Computed values

[r2SCAN with HSE06 band edges] Zn3TeS2 in Cc, point defect V_Zn, on the 4a site, fractional coordinates 0.04, 0.24, 0.5: no. of unpaired electrons for defect charge +2 = 0.00, no. of unpaired electrons for defect charge -1 = 1, no. of unpaired electrons for defect charge -2 = 0.00
[r2SCAN+rVV10 with HSE06 band edges] ordered Mg0.5Cd0.5Se in P-4m2, point defect V_Mg: no. of unpaired electrons for defect charge +2 = 0.00, no. of unpaired electrons for defect charge -1 = 1, no. of unpaired electrons for defect charge -2 = 0.00
[r2SCAN with HSE06 band edges] Ag2MgSiS4 in I-4, Al on Si's site: no. of unpaired electrons for defect charge 0 = 1, no. of unpaired electrons for defect charge -1 = 0.00
[r2SCAN with HSE06 band edges] CuY3SiS7 in P63, point defect Cu_Y (remark: further charges may be stable): no. of unpaired electrons for defect charge 0 = 0.00, no. of unpaired electrons for defect charge -1 = 1, no. of unpaired electrons for defect charge -2 = 0.00
[r2SCAN with HSE06 band edges] Al6NaRb2F21 in C2, point defect Ba_Rb (remark: further charges may be stable; By its imaginary polar vibration the perfect crystal would distort at 0 K, and these numbers are for the undistorted form): no. of unpaired electrons for defect charge +1 = 0.00, no. of unpaired electrons for defect charge 0 = 1
[r2SCAN with HSE06 band edges] MgTeO4 in P2/c, point defect N_O, Wyckoff site 4g, x = 0.28, y = 0.4, z = 0.07 (remark: further charges may be stable): no. of unpaired electrons for defect charge 0 = 1, no. of unpaired electrons for defect charge -1 = 0.00
[r2SCAN with HSE06 band edges] Mg2OSe in Pmmn, point defect Al_Mg, 2b position, fractional coordinates 0.25, 0.75, 0.45 (remark: further charges may be stable): no. of unpaired electrons for defect charge +1 = 0.00, no. of unpaired electrons for defect charge 0 = 1
[r2SCAN with HSE06 band edges] tetragonal LaOF in P4/nmm, interstitial La (remark: further charges may be stable): no. of unpaired electrons for defect charge +3 = 0.00, no. of unpaired electrons for defect charge +2 = 1, no. of unpaired electrons for defect charge +1 = 2